DFT results

PET-OMAD-S (machine-learned potential) predicts that monoclinic HfZrSe3Te (space group Pm) (remark: doubtful: it includes the strain energy of another functional's geometry) has a formation energy from the elements of -1.21 eV/atom. DFT-HSE06 gives a thin film exposing the (110) face of indium monoantimonide (approx. thickness 9 Å, N instead of the outermost Sb) an EA of 4.99 eV. DFT-PBE gives a neutral In vacancy defect in monoclinic indium orthotantalate (24-site supercell, all Δμ = 0 relative to the elemental phases) (remark: doubtful: it includes the strain energy of another functional's geometry) an energy of formation of 8.70 eV. DFT-r2SCAN gives the (11-20) surface of ScGaN2 (space group P3m1) (6.7 Å film) an ionization potential (IP) of 4.57 eV.